Si6Ge2CSn3 (Cm) / PBEsol (remark: doubtful: the cell and its end members may not have kept one structure) / ΔH_mix relative to Si2GeSn (Cm) and Si2CSn (Cm) 126.8 meV atom⁻¹
ordered Si3Ge0.5Sn1.5C (Cm) / r²SCAN (remark: doubtful: the cell and its end members may not have kept one structure) / ΔH_mix relative to Si2GeSn (Cm) and Si2CSn (Cm) 114.7 meV atom⁻¹